First-principles data

Formula  Symmetry  System  Functional  Remark  Result
AuIrBa2  R3m, rhombohedral  -  PET-OMat-S (machine-learned potential)  -  volume 38.7 Å³ per atom
KNaMg2P2  P4mm  Te substituting for P (site 2 of 2), 1 in 8  TPSSh  doubtful: the k-mesh, or the interpolation on it, may be too coarse  net spin moment of the cell 0.500 μB; largest spin moment on one atom 0.010 μB
AlMn5  Cmmm, orthorhombic  neutral Mn-site vacancy (site 1 of 3), 36-atom cell  r2SCAN  doubtful  density of states within about 0.4 eV of the Fermi level 0.864 states/eV per atom; spin polarisation near the Fermi level 5.87 %; net spin moment of the cell 18.8 μB; largest spin moment on one atom 3.250 μB
Cs3PS3  R3m, rhombohedral  neutral S-site vacancy, 28-atom cell, from the pure elements  r2SCAN  -  formation energy 2.53 eV
LaSF  P-6m2, hexagonal  Se substituting for F, 1 in 18  PBEsol  -  substitution energy 6.88 eV
Al2GeO5  Cmcm  -  r2SCAN  -  hole mass (harmonic mean over directions) 2.081 m_e
Hg3STe2  C2, monoclinic  I substituting for Te, 1 in 8  vdW-DF2  doubtful: it includes the strain energy of another functional's geometry  substitution energy -0.29 eV
Ni4GdAs2(001)  P42/mnm, tetragonal  9.3 Å film  PBEsol  -  mean distance to the nearest neighbour 2.401 Å; distance between the film's outermost nuclei 7.695 Å; shortest distance between two atoms 2.270 Å
GaZn2AgSe4  Pm, monoclinic  Sn substituting for Ga, 1 in 4  r2SCAN  -  net spin moment of the cell 0.985 μB; largest spin moment on one atom 0.159 μB
HfZrCS  P-6m2  P substituting for S (next to 6 Hf), 1 in 8  r²SCAN+D3(BJ)  -  substitution energy 0.96 eV
Zr4SiC2  Cmcm, orthorhombic  Cl substituting for C, 1 in 8  PBEsol  doubtful: it relaxed to a cell whose proportions differ from the given one's by over 8%  density of states within about 0.4 eV of the Fermi level 0.476 states/eV per atom
In7As2Sb5  C2/m  neutral Sb-on-As antisite, 42-atom cell, from the pure elements  MACE-MPA-0 (machine-learned potential)  -  formation energy 0.09 eV
PtSn4S10  C2/m, monoclinic  two-dimensional crystal, 1 layer  r²SCAN+D3(BJ)  -  ionization potential 6.73 eV
SrBaSi(100)  Pnma, orthorhombic  12.6 Å film  r²SCAN+SOC  -  computed band gap 0.30 eV
Ag3CuCs4O4  Fmm2, orthorhombic  -  MACE-MPA-0 (machine-learned potential)  -  volume 27.6 Å³ per atom
HfZrS2Se2  C2/m  sheet, 1 layer  HSE03  -  mean electron effective mass 0.47 electron masses